First-principles data

Crystal	Symmetry	Theory	Computed bandgap energy [eV]
SnCl2·H2O	Pnma, No. 62	r²SCAN	3.75